PrAsSe [P4/nmm]
functional: r²SCAN
wavelength (dip in reflectance): 490 nm
reflectance (dip in reflectance): 19 %

NSc3Zn [Imma]
functional: r²SCAN
states at the Fermi level: 0.11 per eV per atom

ZrRhGe2 [Pbam]
functional: r²SCAN
energy of formation: -0.75 eV/atom

PdAg8 [I4/mmm]
functional: r²SCAN
energy of formation: -0.03 eV/atom